Computed values

With r2SCAN + one-dimensional multiphonon theory with HSE06 coupling, we obtain for hafnium-site silicon in hafnium zirconium oxide (HfZrO₄) in Pc, no. 7 (spin magnetic moments of 0 and 1 μB in charge states 0 and -1, respectively, metastable in charge state -1) (remark: it has rearranged away from the named sites; from an extrapolated curve; such values missed their lab check badly, and real capture can be far faster) a direct multiphonon electron capture cross-section at room temperature, charge state 0 of 6.8e-18 cm². Calculations on the gas-phase dissociative ionization e⁻ + WO2(NMe2)2 → WO2(NMe2) + NMe2⁺ (rearranged) + 2 e⁻ with B2GP-PLYP-D3(BJ)//ωB97X-D3(BJ) (remark: not checked against measurements) yield a thermodynamic threshold energy at 0 K of 9.73 eV. Calculations on a surface Ta atom (bonded to 10 Ta, and to 2 C and O of the adsorbate; level with the adsorbate-free surface's top heavy atom) beside reacted W(CO)6 (split into C5O5W (on Ta) and CO (on Ta)) on bare Ta(110) surface (adsorbed at an areal density of 0.81/nm²) with r2SCAN on r2SCAN+rVV10 geometries (remark: other products may be lower) yield a Bader charge on Ta in the ground state of 0.77 e and a Bader charge on Ta in the core-hole state, including the charge of the hole of 0.07 e. With r2SCAN ΔSCF on r2SCAN+rVV10 geometries, we obtain for a surface O atom (bonded to H and Hf, and to Sn of the adsorbate; 0.1 Å below the adsorbate-free surface's top heavy atom; one of 2 alike) beside the adsorbed product of the step O-H* + Sn(NMe2)4 → O-Sn(NMe2)3* + HNMe2 on hydroxylated m-HfO₂(-111) surface with terminal OH, bridging OH and H₂O coverages of 2.3, 2.3 and 2.3 nm⁻² (adsorbed at an areal density of 0.76/nm²) (remark: its lab check passed, but had no case like this; the product may have lower forms) a BE(O 1s) relative to E_vac of the surface prior to adsorption (single-line experimental calibration) of 536.37 eV, an O 1s CLS relative to the substrate component of 1.64 eV, an O 1s CLS in the initial-state approximation, relative to the substrate peak of 0.74 eV and an O 1s final-state shift vs. the substrate line of 0.90 eV. Calculations on ZnS in the cubic F-43m structure with 6.25% of the S atoms replaced by Br (1.6×10²¹ cm⁻³) (periodically repeated neutral dopants, lattice constants fixed at the undoped r2SCAN values, no SOC) with LAK on r2SCAN geometries (remark: the same calculation in HSE06 missed its lab check) yield a BM shift (undoped host, RBA, same electron density n) of 1.226 eV, an electron effective mass from the plasma frequency (undoped host, rigid bands, same n) of 0.516 mₑ and an unscreened plasma energy Ep for an equal density of conduction electrons in the frozen band structure of the undoped crystal of 2.07 eV. With rev-vdW-DF2, we obtain for Rh(CH₂CHCH₂)₃ on CH₂CHCH₂-precovered Rh(211) (2.2 CH₂CHCH₂/nm²) (supercell area of 1.78 nm²) a minimum Rh(ads)-Rh(surf) bond distance of 2.65 Å, a shortest interfacial C–Rh bond, adsorbate C to surface Rh of 2.11 Å, a shortest interfacial H–Rh bond, adsorbate H to surface Rh of 1.94 Å, a length of the longest Rh-C bond within the adsorbed species of 2.15 Å and a longest C-C bond length in the adsorbate of 1.47 Å. With one-shot HSE06 on r2SCAN+rVV10 orbitals and geometries, we obtain for a freestanding (001)-oriented monoclinic Hf₀.₅Zr₀.₅O₂ (P21/c) thin film with a thickness of 6 cation layers (Hf and Zr in alternate planes, 2×1 cell, bare, doped with 1 La for Hf and 1 F for O per 53 Å² cell, dopants in the second cation layer at the face with the lower vacuum level before doping) (remark: not checked against measurements; the k-mesh can miss a band edge) a vacuum level minus VBM at the face whose vacuum level was higher before doping of 8.72 eV, a surface ionization energy, face with the lower undoped-film vacuum level of 8.83 eV, a χ at the face whose vacuum level was higher before doping of 3.22 eV, a χ at the face whose vacuum level was lower before doping of 3.33 eV and a computed bandgap (counting any surface states) of 5.50 eV. Calculations on a Si atom (bonded to 3 O at 1.64 to 1.65 Å and 1 Si at 2.48 Å; 1.4 Å from the defect's centre; 5.4 Å into the amorphous SiO2 from the interface at the C face (000-1) of 4H-SiC) at an O vacancy (charge 0; 4.3 Å into the amorphous SiO2 from the interface at the C face (000-1) of 4H-SiC) in a stack of SiO₂/4H-SiC structure (polar faces) after nitridation with HSE06 ΔSCF (remark: atoms' shifts narrowly missed their lab check; one small model of the interface; the frozen core made Si's shifts 12% too large in test molecules) yield a Si 2p core-level shift relative to the same atom in the defect-free structure of -0.64 eV.